vdW-DF2 gives a two-dimensional crystal of CdCl2 (+1% biaxial strain in its plane) a VBM depth below vacuum of 8.47 eV.
DFT-PBE gives a two-dimensional crystal of MoS3 a VBM depth below vacuum of 6.20 eV.
DFT-PBEsol predicts that a two-dimensional crystal of SbGaSe2Te (+1% biaxial strain in its plane) (remark: doubtful) has a VBM depth below vacuum of 4.49 eV.
DFT-r2SCAN predicts that a sheet of HfSn2S5Se (remark: doubtful) has a VBM depth below vacuum of 6.67 eV.